Calculated properties

r2SCAN+U predicts that Sr5Fe3F19 (Cc) has a formation energy per atom of -3.54 eV/atom. r2SCAN+rVV10 gives the (10-10) surface of Al(H2PO4)3 (R3c) (remark: perhaps lowered by a distortion) a surface energy γ of 0.34 J/m^2. PBEsol gives the (131) surface of LaCo4Ru (Cmmm) a work function Φ of 3.88 eV. r²SCAN predicts that Mn3Be3C (Fd-3m) has a magnetic moment per atom of 0.66 μB per atom.